Calculations on a pair made of a sulfur substitutional on oxygen and an oxygen-site vacancy in monoclinic HfO2 in P2_1/c (charge -1, spin 1/2, on the O site with 3 Hf at a mean 2.08 Å and the O site with 3 Hf at a mean 2.08 Å, about C1 symmetry, nucleus: Hf with 7 O at 2.07 to 2.26 Å, 3.09 Å from the atom with the most spin) with HSE06 (remark: hardly checked against measurements for such a metal; this charge is never the stable one; the orbital term is left out, and may be large; the isotropic part lacks core polarization) yield a ¹⁷⁷Hf HFC principal value A_ii (lowest in magnitude) of -3.57 MHz, a ¹⁷⁷Hf HFC principal value A_ii (second largest in magnitude) of -20.7 MHz and a ¹⁷⁷Hf A-tensor eigenvalue of largest magnitude of -25.4 MHz.

Calculations on gaseous TaF5(py) (name: pentafluoro(pyridine)tantalum) with G0W0@ωB97X-D3(BJ)//ωB97X-D3(BJ) (remark: not checked against measurements) yield a vertical ionization energy from occupied level 7 (counted from the HOMO, degenerate levels as one) of 14.5 eV, a vertical ionization energy from occupied level 8 (counted from the HOMO, degenerate levels as one) of 14.9 eV, a vertical ionization energy from occupied level 9 (counted from the HOMO, degenerate levels as one) of 15.2 eV, a vertical ionization energy from occupied level 10 (counted from the HOMO, degenerate levels as one) of 15.8 eV, a vertical ionization energy from occupied level 11 (counted from the HOMO, degenerate levels as one) of 16.2 eV and a vertical ionization energy from occupied level 12 (counted from the HOMO, degenerate levels as one) of 16.3 eV.

With RPBE//rev-vdW-DF2, we obtain for SiHCl3 adsorbed on Co/Si-terminated CoSi(100) precovered with 13.7 Si per nm² (1.17 nm² cell) (remark: the same calculation in rev-vdW-DF2 missed its lab check on clean surfaces; a pose with a barely broken bond is lower; an adsorbed state may be short-lived; it may split as it lands; it binds differently on the clean surface) a weakening of adsorption relative to the clean surface (positive if weaker) of 0.24 eV.

Calculations on a pair made of an oxygen-site vacancy and an oxygen-site vacancy in ZrHfO4 in Pc (on the O site with 2 Hf + 1 Zr neighbours at a mean 2.11 Å and the O site with 2 Hf + 2 Zr neighbours at a mean 2.19 Å, net spin 0 μB at charge +2 and 1 μB at charge +1) with HSE06 yield a (2+/+) double donor level above the valence band of 3.85 eV and a (2+/+) double donor level below the conduction band of 1.77 eV.

With harmonic transition-state theory on rev-vdW-DF2, we obtain for the reaction TiCpCl3* → TiCl3* + (Cp)* on Si/Ti-terminated C54-TiSi2(131) (axes a < b < c) (remark: this method missed its lab check on barriers; it probably has a faster way to split; DFT didn't follow the whole path) a log10(k_f/s⁻¹) at 200 °C of 1.9, a log10(k_f/s⁻¹) at 300 °C of 3.9, a log10(k_f/s⁻¹) at 400 °C of 5.3, a log10 of the reverse rate constant in s⁻¹ at 300 °C, per site at unit coverages of -10.3 and a log10 of the reactive sticking probability at 300 °C of 0.0.

With r2SCAN, we obtain for a nitrogen interstitial in TiC in Fm-3m (energetically preferred kick-out site, N on the C site with the C atom pushed off-lattice, N coordinated by 6 Ti, NH3 as N source, H2 as by-product) (remark: not checked against measurements; the lowest interstitial has a host atom off its site, which may take a high barrier to reach; in the undisturbed crystal it would dissolve less, bind to vacancies much more strongly and perhaps move faster) a solution energy without ZPE correction of 2.12 eV and a zero-point-corrected energy of solution ΔE_sol of 1.70 eV.

With HSE06, we obtain for holmium-doped Hf0.5Zr0.5O2 in the polar Pca2_1 phase, Ho on 18.8% of cation sites with compensating V_O on 4.69% of O sites (zero external stress, random alloy modelled by one Hf13Zr13Ho6O61 SQS) (remark: the polar phase is strongly distorted; a more distorted form of the stress-free polar phase is lower) a mean static relative permittivity at constant strain of 24.3, an ε_11^S (static, a = long axis) of 21.1, an ε_b at fixed strain (static) of 23.5 and a static dielectric constant along the polar c axis at fixed strain of 28.4.

With harmonic transition-state theory on rev-vdW-DF2, we obtain for the reaction Rh(acac)(cod)* → Rh(cod)* + acac* on Rh(111) precovered with 23.5 B per nm² (1.57 nm² cell, acac: acetylacetonate, cod: 1,5-cyclooctadiene) (remark: this method missed its lab check on clean surfaces' barriers; the surface itself rearranges; an adsorbed state may be short-lived; the layer has a lower arrangement that the search missed; the barrier may be far too high, as the path may not begin at the reactant's lowest pose; the saddle has no imaginary mode on a rigid slab; the search may have missed a lower arrangement of the layer; DFT didn't follow the whole path; the saddle is mainly another motion than the bond's breaking; may be too fast, as any rise to the separated fragments isn't counted) a log10(k_f/s⁻¹) at 200 °C of 8.1, a log10(k_f/s⁻¹) at 300 °C of 9.0 and a log10(k_f/s⁻¹) at 400 °C of 9.6.

With transition-state theory on RPBE with PBEsol's prefactor, we obtain for a single Cu adatom at a B step (with a triangular microfacet) of Ti(0001) (remark: the same calculation in r2SCAN+rVV10 missed its lab check on barriers) a step-edge diffusion hop rate per path along the lower side of the step at 25 °C of 1.1e+08 s⁻¹, a step-edge diffusion hop rate per path along the lower side of the step at 100 °C of 7.4e+08 s⁻¹, a step-edge diffusion hop rate per path along the lower side of the step at 250 °C of 6.9e+09 s⁻¹ and a step-edge diffusion hop rate per path along the lower side of the step at 400 °C of 2.4e+10 s⁻¹.

With r2SCAN + harmonic transition-state theory, we obtain for chlorine hopping between interstitial positions in Pd2Si in P-62m (mechanism: Cl kicks out Pd en route, along the slowest direction, essentially isotropic) (remark: not checked against measurements; the whole cell distorts at a saddle, so it may depend much on the cell's size; the small cell strains the saddle, raising its energy; the barrier within one plane is at rougher settings; one hop wasn't confirmed by a DFT saddle, so a barrier may be higher; a lower path may have been missed) a log10 diffusivity (m²/s, T = 100 °C) of -35.8, a log10 diffusivity (m²/s, T = 400 °C) of -22.5, a log10 diffusivity (m²/s, T = 800 °C) of -16.6, an effective activation energy of diffusivity, −k_B d(ln D)/d(1/T), at 400 °C of 2.09 eV and a common logarithm of the diffusion frequency factor D₀ in m²/s at 400 °C of -6.8.

Calculations on Mn at the coincidence interface of Ir(111) with N-terminated WC-type TaN(0001) (one solute atom per 1.02 nm², matched at 16:13 surface cells, rotated by 13.9°, TaN strained by 2.7% and 2.7%) with PBEsol (remark: the same calculation in r2SCAN missed its lab check; an idealized interface, with no sites tried inside the TaN; the fracture surfaces are metastable) yield a Rice-Wang strengthening energy per solute atom (positive = strengthening, negative = embrittling), solute remaining on the Ir surface of -0.61 eV.

Calculations on a short-circuited metal-insulator-metal stack (metal: Pt(111), insulator: wurtzite Al0.67Sc0.33N(0001)) (N = 8 cation planes, ordered alloy, minority cation in zigzag chains, fcc Pt strained to the film, abrupt monodomain model, Sc in all outermost cation sites at the top interface, polarization directed toward the bottom interface) with PBEsol with a finer k-mesh on r2SCAN+rVV10 geometries (remark: the same calculation in HSE06 missed its lab check) yield an electron Schottky barrier height with polarization pointing away from the interface of 1.94 eV, an electron Schottky barrier height with polarization pointing toward the interface of 1.76 eV, a hole SBH at the interface on the tail side of the polarization vector of 0.74 eV and a φ_Bp at the interface where P points from the film into the electrode of 0.92 eV.